RuCoNiCu2Al5 (Amm2) (-1.2% uniaxial strain along [001]) was studied in DFT (PBEsol), where its DOS near E_F (about ±0.2 eV) equals 0.312 states/eV per atom, its maximum spin magnetic moment on a single atom equals 0.095 μ_B, its elastic strain energy equals 1.239 meV per atom and its applied uniaxial stress (σ > 0 for tension) equals -2.664 GPa. Within r2SCAN meta-GGA, Ni4Cu3 (I4/mmm) (+0.75% biaxial strain in the (001) plane) is found to have a magnetic moment of 0.35 Bohr magnetons per atom. Within AM05, orthorhombic RuAl2 (Fddd) (+1% (001) biaxial strain) (remark: doubtful: the gap is so narrow that the bands may be crossed or inverted) is found to have a computed lowest direct band-gap energy E_dir of 1.190 eV. Within r2SCAN meta-GGA, D022 VAl3 (I4/mmm) is found to have an atomic volume of 14.4 Å^3/atom. Within HSE06 hybrid DFT, CdAsP (C2) (remark: doubtful: it includes the strain energy of another functional's geometry) is found to have an E_f of 0.17 eV/atom. Within DFT (PBEsol), rhombohedral SnSi7C3Ge5 (R3m) is found to have a Debye temperature (elastic) of 463.6 K. Within PET-OMat-S (machine-learned potential), hexagonal YPdSi (P63/mmc) is found to have a shear modulus (VRH average) of 31.58 GPa, a Young's modulus (Voigt–Reuss–Hill average) of 84.78 GPa, a stiffness matrix element C11 of 175.8 GPa, a stiffness matrix element C12 of 104.5 GPa, a stiffness matrix element C13 of 77.89 GPa and a stiffness matrix element C33 of 74.36 GPa. orthorhombic Ba2InP2 (Cmc21) (+0.5% (001) biaxial strain) was studied in r2SCAN meta-GGA, where its atomic volume equals 32.6 Å^3/atom.